Calculated properties

Task: estimate the DD-PBE0 result for LiInRuH6 (space group P312).
Answer: computed lowest direct band-gap energy E_dir 3.526 eV

Task: estimate the GGA-PBEsol result for LaY2In3 (space group P4/mmm).
Answer: density of states N(E) averaged over approximately EF ± 0.2 eV 0.531 states/eV per atom, Voigt–Reuss–Hill shear modulus 26.33 GPa, aggregate Young's modulus Y (VRH) 68.94 GPa, elastic constant C11 72.27 GPa, elastic constant C12 53.55 GPa and elastic constant C13 53.42 GPa

Task: estimate the rSCAN result for HfTa5C6 (space group P-3m1).
Answer: density of states N(E) averaged over approximately EF ± 0.4 eV 0.281 states/eV per atom

Task: estimate the r²SCAN+D4 result for AgZn2GaSe4 (space group I-42m) (-1.2% uniaxial strain along [110]).
Answer: V/N 23 Å3/atom

Q: What does r²SCAN give for Sr2In2O5 (space group C2/m)?
A: The formation energy from the elements is -2.3 eV per atom.

Task: estimate the r²SCAN result for InTi2C (space group R3m).
Answer: V/N 15 Å3/atom

Task: estimate the GGA-PBEsol result for Ga5NP4 (space group R3m).
Answer: elastic constant C44 47.59 GPa, Poisson's ratio (Voigt–Reuss–Hill average) 0.268, HV (empirical estimate) 7.650 GPa, isotropic aggregate VP 6.021 km/s, isotropic aggregate VS 3.390 km/s and Debye temperature from elastic constants 425.9 K

Task: estimate the r²SCAN result for SnPbC3Si3 (space group Pm).
Answer: bulk elastic modulus 65 GPa

Q: What does GGA-PBEsol give for gudmundite (FeSbS)?
A: The bulk elastic modulus is 141 GPa.

Q: What does PET-OMAD-S (machine-learned potential) give for spinel Mg2SiO4?
A: The average κL at room temperature is 32.24 W m-1 K-1 and the mean κ_lat of the monoisotopic crystal at room temperature is 33.14 W m-1 K-1.
Experiment gives Mg2SiO4 (forsterite, Pnma) a thermal conductivity of 3.3 W/(m K) (ceramic).

Q: What does M05-2X give for ordered CdPbS0.5Se1.5 (space group P3m1)?
A: The computed lowest direct band-gap energy E_dir is 4.127 eV.

Q: What does DFT-LDA give for Ca3SiO5 (space group P-43m) (remark: doubtful)?
A: The mh* (harmonic average over directions) is 2.163 m_e.